DFT results

At the DFT (r2SCAN) level, neutral antisite As on the P sublattice (As$_\text{P}$) (site 2 of 5) in Nb$_{4}$Ta$_{2}$AsP$_{5}$ (space group Cm) (36-atom cell) shows an avg. 1NN radial relaxation around the defect (+ outward, − inward) of 0.044 Å and a largest host-atom relaxation distance of 0.049 Å.
At the DFT (PBE) level, neutral antisite Al on the Ga sublattice (Al$_\text{Ga}$) (site 3 of 3) in AlGa$_{3}$In$_{2}$N$_{6}$ (space group Pm) (24-atom cell) shows an avg. 1NN radial relaxation around the defect (+ outward, − inward) of -0.053 Å and a largest host-atom relaxation distance of 0.058 Å.
At the DFT (PBEsol) level, a neutral Ta-on-Nb antisite in Li2TaNbO6 (space group R3) (40-atom cell) shows an avg. 1NN radial relaxation around the defect (+ outward, − inward) of 0.001 Å and a largest host-atom relaxation distance of 0.035 Å.
According to PBE+D3(BJ), a neutral Ga monovacancy (V$_\text{Ga}$) (site 2 of 3) in Ga$_{3}$InSe$_{4}$ (space group P2$_{1}$/m) (32-atom cell) has an avg. 1NN radial relaxation around the defect (+ outward, − inward) of -0.449 Å and a largest host-atom relaxation distance of 1.003 Å.
At the DFT (r2SCAN) level, a neutral Al monovacancy (V$_\text{Al}$) (site 2 of 2) in Al$_{2}$GaLuO$_{6}$ (space group R3) (40-atom cell) shows an avg. 1NN radial relaxation around the defect (+ outward, − inward) of 0.258 Å and a largest host-atom relaxation distance of 0.296 Å.
At the DFT (PBEsol) level, a neutral Sn monovacancy (V$_\text{Sn}$) in SnZnN$_{2}$ (space group R3m) (28-atom cell) shows an avg. 1NN radial relaxation around the defect (+ outward, − inward) of 0.183 Å and a largest host-atom relaxation distance of 0.303 Å.
According to DFT (PBE), a neutral Te monovacancy (V$_\text{Te}$) in Zn$_{2}$SeTe (space group P3m1) (36-atom cell) has an avg. 1NN radial relaxation around the defect (+ outward, − inward) of -0.337 Å and a largest host-atom relaxation distance of 0.725 Å.
According to DFT (PBEsol), a neutral N monovacancy (V$_\text{N}$) (next to 3 Mo and 3 W) in Mo$_{3}$WN$_{4}$ (space group P$\bar{3}$m1) (32-atom cell) has an avg. 1NN radial relaxation around the defect (+ outward, − inward) of -0.013 Å and a largest host-atom relaxation distance of 0.070 Å.
According to DFT (r2SCAN), a neutral Te monovacancy (V$_\text{Te}$) (next to 1 Cd, 2 Mg and 1 Zn) in ZnCd$_{2}$Mg$_{2}$Te$_{5}$ (space group Cm) (30-atom cell) has an avg. 1NN radial relaxation around the defect (+ outward, − inward) of -0.242 Å and a largest host-atom relaxation distance of 1.242 Å.
At the DFT (PBEsol) level, neutral antisite Ga on the In sublattice (Ga$_\text{In}$) in GaInAu (space group F$\bar{4}$3m) (24-atom cell) shows an avg. 1NN radial relaxation around the defect (+ outward, − inward) of -0.104 Å and a largest host-atom relaxation distance of 0.104 Å.
At the DFT (PBE) level, a neutral S monovacancy (V$_\text{S}$) (next to 1 Hg and 3 Mg) in HgMgS$_{2}$ (space group R3m) (28-atom cell) shows an avg. 1NN radial relaxation around the defect (+ outward, − inward) of -0.128 Å and a largest host-atom relaxation distance of 1.390 Å.
According to DFT (PBE), a neutral O monovacancy (V$_\text{O}$) in Rh$_{2}$ZnO$_{4}$ spinel (56-atom cell) has an avg. 1NN radial relaxation around the defect (+ outward, − inward) of -0.151 Å and a largest host-atom relaxation distance of 0.302 Å.
At the DFT (LDA) level, neutral antisite Ga on the Sb sublattice (Ga$_\text{Sb}$) (site 5 of 5) in Ga$_{6}$PSb$_{5}$ (space group P1) (24-atom cell) shows an avg. 1NN radial relaxation around the defect (+ outward, − inward) of -0.166 Å and a largest host-atom relaxation distance of 0.195 Å.
At the DFT (PBE) level, a neutral In vacancy in Ag3Cu2In (space group P-6m2) (24-atom cell) shows an avg. 1NN radial relaxation around the defect (+ outward, − inward) of -0.104 Å and a largest host-atom relaxation distance of 0.801 Å.
According to DFT (PBE), a neutral Te-on-Mo antisite in ZrMoTe8 (space group P422) (40-atom cell) has an avg. 1NN radial relaxation around the defect (+ outward, − inward) of 0.226 Å and a largest host-atom relaxation distance of 0.270 Å.
According to DFT (PBEsol), a neutral vanadium monovacancy (v$_\text{V}$) in half-Heusler CoVSb (24-atom cell) has an avg. 1NN radial relaxation around the defect (+ outward, − inward) of 0.127 Å and a largest host-atom relaxation distance of 0.127 Å.